{"compound": "NaBiSe2", "space_group": "R-3m", "system": "temperature: 300, doping: 20", "method": "a constant relaxation time in r2SCAN with spin-orbit coupling", "Seebeck coefficient at 300 K and an electron concentration of 10²⁰ cm⁻³ in the constant relaxation time approximation [μV K⁻¹]": -60, "CRTA Seebeck coefficient α at a p-type carrier density of 10²⁰ cm⁻³ and 300 K [μV K⁻¹]": 329}
{"compound": "RbAcO2", "space_group": "No. 166", "system": "temperature: 300, doping: 20", "method": "a constant relaxation time in r2SCAN with spin-orbit coupling", "Seebeck coefficient at 300 K and an electron concentration of 10²⁰ cm⁻³ in the constant relaxation time approximation [μV K⁻¹]": -64, "CRTA Seebeck coefficient α at a p-type carrier density of 10²⁰ cm⁻³ and 300 K [μV K⁻¹]": 245}
{"compound": "Bi2Sb2Se3", "space_group": "R-3m", "system": "temperature: 300, doping: 20", "method": "a constant relaxation time in r2SCAN with spin-orbit coupling", "Seebeck coefficient at 300 K and an electron concentration of 10²⁰ cm⁻³ in the constant relaxation time approximation [μV K⁻¹]": -132, "CRTA Seebeck coefficient α at a p-type carrier density of 10²⁰ cm⁻³ and 300 K [μV K⁻¹]": 105}
{"compound": "BaCdTe2", "space_group": "I4/mcm", "system": "temperature: 300, doping: 20", "method": "a constant relaxation time in r2SCAN", "Seebeck coefficient at 300 K and an electron concentration of 10²⁰ cm⁻³ in the constant relaxation time approximation [μV K⁻¹]": -167, "CRTA Seebeck coefficient α at a p-type carrier density of 10²⁰ cm⁻³ and 300 K [μV K⁻¹]": 173}
{"compound": "Zr3I2Br4", "space_group": "No. 8", "system": "temperature: 300, doping: 20", "method": "a constant relaxation time in r2SCAN with spin-orbit coupling", "Seebeck coefficient at 300 K and an electron concentration of 10²⁰ cm⁻³ in the constant relaxation time approximation [μV K⁻¹]": -194, "CRTA Seebeck coefficient α at a p-type carrier density of 10²⁰ cm⁻³ and 300 K [μV K⁻¹]": 151}
{"compound": "tiemannite (mercury selenide)", "system": "temperature: 300, doping: 20", "method": "a constant relaxation time in r2SCAN with spin-orbit coupling", "Seebeck coefficient at 300 K and an electron concentration of 10²⁰ cm⁻³ in the constant relaxation time approximation [μV K⁻¹]": -24, "CRTA Seebeck coefficient α at a p-type carrier density of 10²⁰ cm⁻³ and 300 K [μV K⁻¹]": 117}
{"compound": "Mg5SiSb2", "space_group": "No. 166", "system": "temperature: 300, doping: 20", "method": "a constant relaxation time in r2SCAN with spin-orbit coupling", "Seebeck coefficient at 300 K and an electron concentration of 10²⁰ cm⁻³ in the constant relaxation time approximation [μV K⁻¹]": -81, "CRTA Seebeck coefficient α at a p-type carrier density of 10²⁰ cm⁻³ and 300 K [μV K⁻¹]": 67}
{"compound": "KLiCd2Bi2", "space_group": "P-3m1", "system": "temperature: 300, doping: 20", "method": "a constant relaxation time in r2SCAN with spin-orbit coupling", "Seebeck coefficient at 300 K and an electron concentration of 10²⁰ cm⁻³ in the constant relaxation time approximation [μV K⁻¹]": -39, "CRTA Seebeck coefficient α at a p-type carrier density of 10²⁰ cm⁻³ and 300 K [μV K⁻¹]": 143}
{"compound": "HoAgPF", "space_group": "P4/nmm", "system": "temperature: 300, doping: 20", "method": "a constant relaxation time in r2SCAN with spin-orbit coupling", "Seebeck coefficient at 300 K and an electron concentration of 10²⁰ cm⁻³ in the constant relaxation time approximation [μV K⁻¹]": -41, "CRTA Seebeck coefficient α at a p-type carrier density of 10²⁰ cm⁻³ and 300 K [μV K⁻¹]": 127}
{"compound": "GeSi", "space_group": "P63mc", "system": "temperature: 300, doping: 20", "method": "a constant relaxation time in r2SCAN with spin-orbit coupling", "Seebeck coefficient at 300 K and an electron concentration of 10²⁰ cm⁻³ in the constant relaxation time approximation [μV K⁻¹]": -174, "CRTA Seebeck coefficient α at a p-type carrier density of 10²⁰ cm⁻³ and 300 K [μV K⁻¹]": 83}
{"compound": "MgS2", "space_group": "No. 205", "system": "temperature: 300, doping: 20", "method": "a constant relaxation time in r2SCAN", "Seebeck coefficient at 300 K and an electron concentration of 10²⁰ cm⁻³ in the constant relaxation time approximation [μV K⁻¹]": -274, "CRTA Seebeck coefficient α at a p-type carrier density of 10²⁰ cm⁻³ and 300 K [μV K⁻¹]": 261}
{"compound": "K2RhInH6", "space_group": "No. 225", "system": "temperature: 300, doping: 20", "method": "a constant relaxation time in r2SCAN", "Seebeck coefficient at 300 K and an electron concentration of 10²⁰ cm⁻³ in the constant relaxation time approximation [μV K⁻¹]": -253, "CRTA Seebeck coefficient α at a p-type carrier density of 10²⁰ cm⁻³ and 300 K [μV K⁻¹]": 48}